AgPd14Sc (space group P4/mmm), neutral palladium vacancy defect (site 2 of 5), 32-atom supercell, referenced to the pure elements; DFT (r2SCAN); formation energy E_f: 1.02 eV
As2CdCs2Zn (space group P-4m2); PET-OMAD-S (machine-learned potential); Debye temperature (elastic): 170.3 K
Al3AuCa3Ge2 (space group P31m), lead atom occupying an aluminum lattice site, site fraction 1/9; DFT (r2SCAN); N(E) within ~0.4 eV of EF: 0.210 states/eV per atom
ScPd5Si (space group P4/mmm), Pb substituting for Si, 1 in 4; DFT-PBEsol; ΔE_sub: 2.93 eV
Pb4SnSe2Te3 (space group C2/m); SevenNet-l3i5 (machine-learned potential); C44: 34.33 GPa; ν (Hill average): 0.278; polycrystalline longitudinal sound velocity: 3.040 km/s; transverse sound velocity vt of the polycrystalline aggregate: 1.685 km/s; Debye temperature (elastic): 174.8 K
GePt3Si2Ti3 (space group Imm2), neutral titanium vacancy defect (site 2 of 2), supercell size: 36 atoms; DFT (r2SCAN); average nearest-neighbor outward relaxation at the defect site: -0.055 angstrom; greatest distance moved by any host atom: 0.084 angstrom
stannite-type AZTS; r²SCAN0; average volume per atom: 22.8 Å³/atom
aluminium sulphide (space group C2/m), (100) slab, 22.3 Å thin film; DFT (LDA); E_vac − E_CBM: 4.75 eV
NaSO4 (space group P-1); HISS; calculated direct gap Eg,dir: 8.087 eV
La2Ni2Sn (space group P4/mbm); DFT-PBEsol; formation energy per atom: -0.53 eV/atom
NiPtRhW (space group I-4m2), (100) slab, 7.6 Å thin film; vdW-DF (remark: doubtful: it includes the strain energy of another functional's geometry); surface energy per unit area: 2.50 J/m2
mercury polonide (space group P3121), copper atom occupying a mercury lattice site, site fraction 1/12; SCAN (remark: doubtful: it includes the strain energy of another functional's geometry); ΔE_sub: 0.46 eV
Sc3As2S (space group C2/m); DFT (LDA); average volume per atom: 18.4 Å³/atom
Ti2GaN (space group P63/mmc), Nb substituting for Ti, 1 in 16; DFT (LDA); N(E) within ~0.4 eV of EF: 0.437 states/eV per atom
AlCu5 (space group P-62m), (10-10) slab, 15.3 Å thin film; rVV10; N(E) within ~0.2 eV of EF: 0.346 states/eV per atom
Ag2Ba3CuIn3Mg6 (space group Fmm2); DFT (r2SCAN); N(E) within ~0.4 eV of EF: 0.596 states/eV per atom
β-CdO4U, (010) slab, 7.1 Å thin film; HSEsol; calculated band gap: 3.77 eV
Hf2Se4TaTe2 (space group P3m1), sulfur atom occupying a tellurium lattice site (next to 3 Hf), site fraction 1/8; r²SCAN+D3(BJ); N(E) within ~0.4 eV of EF: 0.296 states/eV per atom
Mn3ReAu4Ga8 (space group Fmm2); DFT-PBEsol; average volume per atom: 15.4 Å³/atom
AgAuSn (space group F-43m), (110) slab, 6.8 Å thin film; DFT (r2SCAN); ⟨dNN⟩: 2.746 angstrom; extent of the slab's atomic coordinates along the surface normal: 4.794 angstrom; shortest interatomic distance: 2.691 angstrom
AgLaYZn (space group F-43m); DFT-PBEsol; minimum optical phonon frequency ω_min at the Γ point (imaginary modes negative): 77.40 cm^-1
AlCoPdSc (space group F-43m), (110) slab, 6.5 Å thin film; mBEEF; N(E) within ~0.2 eV of EF: 0.537 states/eV per atom; spin polarization near the Fermi level: 6.36 %; largest local spin magnetic moment μ_spin: 1.482 μ_B
AgCu (space group P4/mmm), (110) slab, 4.1 Å thin film; DFT-PBEsol (remark: doubtful); N(E) within ~0.2 eV of EF: 0.247 states/eV per atom
Al4Ta2Zr (space group I4/mmm); EAM (force field); GH: 22.61 GPa; E_VRH: 63.77 GPa; C11: 128.7 GPa; C12: 120.3 GPa; C13: 93.11 GPa; C33: 207.0 GPa